First-principles data

compound	symmetry	functional	result	experimental value
NaTa7Ge7Sb7	P4/nmm, tetragonal	r²SCAN+rVV10	theoretical density 10.21 g cm⁻³; cohesive energy of the solid 5.12 eV/atom; DOS at the Fermi level 0.35 per eV per atom	-
ScHfSb	P4/nmm, tetragonal	DFT-r2SCAN	theoretical density 8.37 g cm⁻³; energy above the lowest-energy combination of other phases 18 meV atom⁻¹; cohesive energy of the solid 5.07 eV/atom; DOS at the Fermi level 0.82 per eV per atom	-
pyrite-type RhSe2	Pa-3, cubic	DFT-r2SCAN	theoretical density 7.83 g cm⁻³; energy above the lowest-energy combination of other phases 62 meV atom⁻¹; cohesive energy of the solid 3.95 eV/atom; DOS at the Fermi level 0.74 per eV per atom	density 8.012 g/cm³ (pyrite, powder, X-ray density)
Pd3S2	R32, rhombohedral	DFT-r2SCAN	theoretical density 7.41 g cm⁻³; energy above the lowest-energy combination of other phases 116 meV atom⁻¹; cohesive energy of the solid 3.90 eV/atom; DOS at the Fermi level 0.36 per eV per atom	-
ScVO3	Ibca	DFT-r2SCAN	theoretical density 4.31 g cm⁻³; energy above the lowest-energy combination of other phases 25 meV atom⁻¹; cohesive energy of the solid 6.66 eV/atom	-
ScZr5N4	C2/m, monoclinic	DFT-r2SCAN	theoretical density 6.38 g cm⁻³; energy above the lowest-energy combination of other phases 66 meV atom⁻¹; cohesive energy of the solid 6.77 eV/atom; DOS at the Fermi level 0.39 per eV per atom	-
Sr4Ca6(O2)(PO4)6	P3, trigonal	DFT-r2SCAN	theoretical density 3.57 g cm⁻³; energy above the lowest-energy combination of other phases 17 meV atom⁻¹; cohesive energy of the solid 5.79 eV/atom	-
Hf6Ti3C2N6	P-31m, trigonal	DFT-r2SCAN	theoretical density 10.97 g cm⁻³; energy above the lowest-energy combination of other phases 86 meV atom⁻¹; cohesive energy of the solid 7.26 eV/atom; DOS at the Fermi level 0.35 per eV per atom	-
Li3VO4	I-42m, tetragonal	DFT-r2SCAN	theoretical density 2.69 g cm⁻³; energy above the lowest-energy combination of other phases 17 meV atom⁻¹; cohesive energy of the solid 5.13 eV/atom	-
K2Y2PtTiO8	P2_1, monoclinic	DFT-PBEsol	theoretical density 5.49 g cm⁻³; energy above the lowest-energy combination of other phases 83 meV atom⁻¹	-
BeB31ON31	R3m, rhombohedral	DFT-r2SCAN	theoretical density 3.48 g cm⁻³; energy above the lowest-energy combination of other phases 89 meV atom⁻¹; cohesive energy of the solid 6.76 eV/atom	-
ScHf2Pb2N2	P2/m, monoclinic	DFT-r2SCAN	theoretical density 10.75 g cm⁻³; cohesive energy of the solid 5.72 eV/atom; DOS at the Fermi level 0.296 per eV per atom	-
HgFe2O4	Fd-3m, cubic	r²SCAN+U	theoretical density 7.31 g cm⁻³; energy above the lowest-energy combination of other phases 64 meV atom⁻¹	-
HgCd2ZnO4	P1, triclinic	DFT-r2SCAN	theoretical density 8.62 g cm⁻³; energy above the lowest-energy combination of other phases 66 meV atom⁻¹; cohesive energy of the solid 3.01 eV/atom	-
bismuthinite (Bi2S3)	-	r²SCAN+D4	theoretical density 6.75 g cm⁻³; energy above the lowest-energy combination of other phases -83 meV atom⁻¹	density 6.78 g/cm³ (orthorhombic, 298 K)
Pa4N5Te3	Cmcm, orthorhombic	DFT-r2SCAN	theoretical density 9.43 g cm⁻³; energy above the lowest-energy combination of other phases 18 meV atom⁻¹; cohesive energy of the solid 6.41 eV/atom; DOS at the Fermi level 0.29 per eV per atom	-